Crystal & Space group & System & Functional & Result & measured \\
\hline
6H-boron nitride & P63mc & - & r2SCAN+rVV10 & calculated density 3.51 g/cm3; E_compound − E_competing phases 28 meV atom⁻¹; E_coh 6.93 eV per atom & BN (cubic (borazon), F-43m): density = 3.45 g/cm³ (single crystal); BN (cubic, F-43m): cohesive energy = 309 kcal/mol (four-coordinate structure) \\
Sr4PdO5 & I4/m & NSP calculation & r2SCAN+rVV10 & calculated density 5.70 g/cm3; E_coh 5.05 eV per atom; DOS at the Fermi level 1.093 per eV per atom & - \\
Sc2TiN3 & I4/mmm & - & r2SCAN meta-GGA & calculated density 4.67 g/cm3; E_compound − E_competing phases 22 meV atom⁻¹; E_coh 6.60 eV per atom; DOS at the Fermi level 0.23 per eV per atom & - \\
WIrSi & Pnma & - & r2SCAN meta-GGA & calculated density 15.83 g/cm3; E_compound − E_competing phases 91 meV atom⁻¹; DOS at the Fermi level 0.17 per eV per atom & - \\
Mn2CoGa & Imm2 & - & r2SCAN meta-GGA & calculated density 7.54 g/cm3; E_compound − E_competing phases 40 meV atom⁻¹; E_coh 3.73 eV per atom; DOS at the Fermi level 0.28 per eV per atom & - \\
LiMn11Ge11O32(SO4) & P1 & - & HSE06 hybrid DFT & calculated density 4.57 g/cm3; E_compound − E_competing phases 55 meV atom⁻¹ & - \\
LaBi6SbS12 & P21/m & - & r2SCAN+rVV10 & calculated density 6.35 g/cm3; E_compound − E_competing phases 13 meV atom⁻¹; E_coh 3.65 eV per atom & - \\
Sc18Co8Ga4GeSi & P4/mmm & - & r2SCAN meta-GGA & calculated density 4.83 g/cm3; E_compound − E_competing phases 74 meV atom⁻¹; E_coh 4.50 eV per atom; DOS at the Fermi level 0.49 per eV per atom & - \\
CuFe5O9 & P-1 & - & r2SCAN+U & calculated density 5.38 g/cm3; E_compound − E_competing phases 15 meV atom⁻¹ & - \\
LaYbTiN3 & C2/c & - & r2SCAN meta-GGA & calculated density 7.27 g/cm3; E_compound − E_competing phases 81 meV atom⁻¹; E_coh 5.81 eV per atom & - \\
CsK6Lu7Hf5O24 & C2/m & - & r2SCAN meta-GGA & calculated density 6.38 g/cm3; E_coh 6.42 eV per atom & - \\
GaWN3 & Cc & - & r2SCAN meta-GGA & calculated density 5.91 g/cm3; E_coh 5.34 eV per atom & - \\
Cs8NbMo3O16 & P-1 & - & r2SCAN+U & calculated density 4.30 g/cm3; E_compound − E_competing phases 24 meV atom⁻¹ & - \\
Hf3Ti3N5 & C2/m & - & r2SCAN meta-GGA & calculated density 9.77 g/cm3; E_compound − E_competing phases 60 meV atom⁻¹; E_coh 6.95 eV per atom; DOS at the Fermi level 0.48 per eV per atom & - \\
Lu4Hf3S12 & C2/m & - & r2SCAN+D4 & calculated density 6.06 g/cm3; E_compound − E_competing phases 45 meV atom⁻¹ & - \\
CaMgB4C4 & P4/nbm & - & r2SCAN+rVV10 & calculated density 2.65 g/cm3; E_compound − E_competing phases 72 meV atom⁻¹; E_coh 6.27 eV per atom & - \\